First-principles data

At the DD-PBE0 on HSE06 geometries level, Li_Ga-Fe_Ga in α-GaN (charge -1, spin 3, about Cs symmetry, nucleus: Ga with 4 N at 1.90 to 1.98 Å, 3.15 Å from the atom with the most spin, mean of 2 alike) (remark: a state with opposed spins is lower; not HSE06's ground state) shows a ⁶⁹Ga quadrupole coupling constant of -14.5 MHz and a spin density integrated over the atom's Voronoi cell of 0.018 electrons.